DFT results

1. SiH<sub>3</sub> on (CH<sub>3</sub>)<sub>3</sub>CN/Mo(321) at a precoverage of 3.0 (CH<sub>3</sub>)<sub>3</sub>CN/nm², slab cell with a surface area of 1.67 nm²: rev-vdW-DF2 (remark: the layer has a lower arrangement that the search missed; the search may have missed a lower arrangement of the layer) shortest adsorbate-to-substrate Si–Mo bond distance 2.50 angstrom, shortest adsorbate-to-substrate H–Mo bond distance 1.83 angstrom, d<sub>max</sub>(Si-H) within the adsorbate 1.75 angstrom
2. Pt in place of one Ti atom 4.2 Å below the TiN(100) surface: rev-vdW-DF2 (remark: this method missed its lab check on pure metals) Pt_Ti defect formation energy with chemical potentials from solid Pt and solid Ti 7.55 eV